Calculated properties

[r2SCAN0] CdZn3S2Se2 in P3m1, -2.4% uniaxial strain along [1-100]: theoretical Eg (direct) = 2.655 eV
[DFT-PBE] Ag6InSn in P4/mmm: unit-cell edge length a = 4.287 Å, lattice parameter c = 8.347 Å, density ρ = 9.533 g/cm3, average nearest-neighbor distance = 2.987 Å